Computed values

At the PBEsol level, intermetallic RhCo3 [P-6m2] (at 5 GPa) shows a V/N of 11.1 Å³ per atom.

In the lab, LiCl (NaCl structure, Fm-3m) shows a band gap of 9.3 eV. At the r2SCAN+D4 level, B2 LiCl shows a calculated min. direct gap of 5.817 eV.

As measured, NiCo2S4 (Fd-3m) has a band gap of 0 eV (spinel, metallic, no gap). According to HSEsol, thiospinel NiCo2S4 has a calculated band gap of 0.00 eV.

At the PET-OMAD-S (machine-learned potential) level, In2AlNSb2 [Imm2] shows a lowest q = 0 optical phonon frequency ν_opt (minus sign if imaginary) of 18.51 1/cm.

At the rVV10 level, CuSn2ZnO4 (copper tin zinc oxide) [P4mm] (at 6 GPa) shows a N(E) within ~0.2 eV of E_F of 0.227 states/eV per atom.

At the PBEsol level, Cd2Hg3S3Se2 [R3m] shows a D_calc of 6.744 g/cm3, an average nearest-neighbor distance ⟨d_NN⟩ of 2.572 angstrom, a unit-cell parameter a of 4.220 angstrom, a unit-cell edge length c of 51.76 angstrom and an average of the 4 shortest interatomic distances from the Hg site of 2.603 angstrom.

At the r²SCAN level, Hf2ZrO6 (hafnium zirconium oxide) [I4/mmm] (at 4 GPa) shows a unit-cell parameter a of 3.556 angstrom, a unit-cell edge length c of 15.09 angstrom, a D_calc of 9.474 g/cm3 and an average nearest-neighbor distance ⟨d_NN⟩ of 2.174 angstrom.

At the r²SCAN level, Ni3GeSi2 [Pm] (+2% uniaxial strain along [001]) shows a unit-cell parameter a of 5.743 angstrom, a unit-cell parameter b of 3.056 angstrom, a unit-cell edge length c of 8.149 angstrom, a D_calc of 7.080 g/cm3, an average nearest-neighbor distance ⟨d_NN⟩ of 2.332 angstrom and a distance from nickel to the closest atom in its first coordination shell of 2.305 angstrom.